Computed values

reaction Al(hfac)I* → AlI* + hfac* on Al/Cu-terminated θ-CuAl2(101), hfac: hexafluoroacetylacetonate; harmonic transition-state theory on rev-vdW-DF2 (remark: this method missed its lab check on barriers; the surface itself rearranges); log10 of the forward rate constant in s⁻¹ at 200 °C: -1.0; log10 of the forward rate constant in s⁻¹ at 300 °C: 1.5; log10 of the forward rate constant in s⁻¹ at 400 °C: 3.3; log10 of the reverse rate coefficient in s⁻¹ per surface site at 300 °C, for unit coverages of the reacting species: 7.9
Ge (space group Fd-3m), ordered alloy with Pb on 1 of 16 Ge sites, neutral Ge15Pb cell of symmetry F-43m, in shear on (111) along [11-2], other stresses relaxed; PBEsol; τ$_{true}$ at shear strain γ = 21%: 3.74 GPa; τ$_{true}$ at shear strain γ = 24.5%: 3.77 GPa; τ$_{true}$ at shear strain γ = 28%: 3.70 GPa; τ$_{true}$ at shear strain γ = 31.5%: 3.62 GPa
AlH$_{3}$I* → AlH$_{3}$* + I* on the Al-terminated D0₂₃ ZrAl$_{3}$(110) surface; rev-vdW-DF2 (remark: this method puts whole depositions too far uphill); reaction energy at infinite separation of the adsorbed species: -0.34 eV
the reaction Si3H8* → SiH3SiH2SiH2* + H* on Si-terminated tetragonal MoSi2(112) precovered with 6.5 Br per nm², 1.24 nm² cell; RPBE//rev-vdW-DF2 (remark: not checked against measurements; the surface itself rearranges; the layer rearranges into a higher form than its reference, and a lower one may exist; the layer has a lower arrangement that the search missed); reaction energy at infinite separation of the adsorbed species: 0.70 eV
zinc-blende InP (space group F-43m), interstitial In, net spin 1 μB at charge +2 and 0 μB at charge +1; HISS (remark: such values missed their lab check); E$_{rel}$ (q = +2, from the q = +1 geometry): 0.23 eV; Huang–Rhys factor in charge state +2, starting from the geometry of charge state +1: 8.8; effective mode energy in charge state +2, one-dimensional +2/+1 configuration coordinate: 25 meV; E$_{rel}$ (q = +1, from the q = +2 geometry): 0.20 eV; Huang–Rhys factor in charge state +1, starting from the geometry of charge state +2: 7.7; effective mode energy in charge state +1, one-dimensional +2/+1 configuration coordinate: 24 meV
amorphous oxide with a metal composition of In:Ga:Zn = 5:1:6, O atom (bonded to 3 In at 2.07 to 2.16 Å), quenched sample no. 6, free of defects; r2SCAN (remark: such values missed their lab check; a learned potential made the glass); ¹⁷O quadrupole coupling C_Q (eQV_zz/h): 2.80 MHz; asymmetry η$_{Q}$ of the quadrupole coupling tensor: 0.81
monoclinic hafnium oxide (space group P2$_{1}$/c), In–In defect pair ($\mathrm{In_{Hf}}$–$\mathrm{In_{Hf}}$), charge -1, spin 1/2, about C1 symmetry, nucleus: In with 7 O at 2.11 to 2.31 Å, part of the defect, 2.19 Å from the atom with the most spin, mean of 2 alike; PBEsol on HSE06 geometries (remark: this charge is never the stable one); quadrupolar coupling constant C$_{Q}$ of ¹¹⁵In: 85.2 MHz; spin-up minus spin-down electron count in the atom's Voronoi cell: -0.003 electrons
Ge on Ga's site with added H near the interface of Al2O3 on GaN(0001), 3.5 Å deep in GaN, interface 1, Ga-face (0001) GaN/Al$_{2}$O$_{3}$; HSE06 (remark: one site in one model; this method missed its lab check); 73Ge isotropic hyperfine interaction at the main spin-bearing atom, charge state +1: -329.9 MHz
the reaction ScCp3(g) + SiH3CH3(g) → ScSi(s) + 43/14 CpH(g) + 9/14 CH4(g); RPBE//rev-vdW-DF2 (remark: this method missed its lab check, putting depositions too far uphill); ΔE$_{rxn}$ (electronic): 0.95 eV; reaction free energy at 200 °C with each gas at 1 bar: -0.22 eV; reaction free energy at 300 °C with each gas at 1 bar: -0.48 eV; reaction free energy at 400 °C with each gas at 1 bar: -0.72 eV
reaction Co(tmeda)Cl* + Al(C2H5)3Cl* → Co(tmeda)(C2H5)Cl* + Al(C2H5)2Cl* on Al/Co-terminated CoAl(110), tmeda: tetramethylethylenediamine; optB88-vdW//rev-vdW-DF2 (remark: this method puts whole depositions too far uphill; the program warned about an electronic state); reaction energy at infinite separation of the adsorbed species: 0.28 eV
reaction Sc(N(CH3)2)3* → Sc(CH3NCH2)(N(CH3)2)2* + H* on Al/Sc-terminated Al3Sc(111) precovered with 10.3 Sc per nm², A = 2.03 nm²; RPBE//rev-vdW-DF2 (remark: the program warned about an electronic state); transition-state energy relative to the adsorbed reactant: 0.74 eV; E$_{TS}$ − E(gas-phase reactant): -2.37 eV; TS energy shift, covered minus clean surface, gas-referenced: -2.53 eV
MgZnO$_{2}$ (Pmc21) with In replacing 6.25% of the Zn atoms, i.e. 1.3×10²¹ In atoms per cm³, long-range-ordered alloy, regularly spaced neutral dopants, constrained to the pristine r2SCAN cell, no SO coupling; HSE06 on r2SCAN geometries (remark: this method missed its lab check); absorption-edge blueshift of the pristine host in the rigid-band approximation (RBA) at equivalent electron doping: 1.117 eV; rigid-band electron optical effective mass of the undoped host at equal carrier density: 0.488 m_0; unscreened plasma energy of the undoped host in the rigid-band approximation at the same electron concentration: 1.93 eV
CuAu-ordered Ga$_{0.5}$Al$_{0.5}$As, substitutional vanadium on the Al site, atomically ordered alloy; DD-RSH-CAM (remark: this method missed its lab check); highest stable charge state: 0.00 e; lowest charge state that is stable: -1 e
clean Pd(111) surface, C atom (bonded to H and 2 C, and to Pd of the surface; one of 3 alike) of intact adsorbed pyridine, at a coverage of 0.95/nm²; r2SCAN on r2SCAN+rVV10 geometries; atoms-in-molecules (AIM) charge on C in the ground state: -0.03 e; Bader charge on C in the core-hole state, including the charge of the hole: -1.18 e; increase in the adsorbate's Bader electron population with the core hole (an overestimate of the charge transfer): 0.85
rock salt ZnO with Ca on 16.7% of the cation sites, stress-free, one quasi-random Zn40Ca8O48 cell; HSE06 on r2SCAN+rVV10 geometries (remark: not checked against measurements); ΔE$_{VBM}$ with respect to the wurtzite phase (aligned at anion sites): 0.10 eV; CBM offset from the wurtzite phase with alignment at the anions: 0.31 eV
hydroxylated α-Al$_{2}$O$_{3}$(0001) surface with 15.3 bridging OH groups per nm², band of the symmetric C-H stretch of CH3 bonded to C (one mode per cell) at the reacting site after the step O-H* + Si(nPr)Cl3 → O-Si(nPr)Cl2* + HCl, simulation cell of 1.4 nm²; rev-vdW-DF2 (remark: such values missed their lab check in r2SCAN+rVV10; the product may have lower forms); wave number (harmonic): 2915 cm-1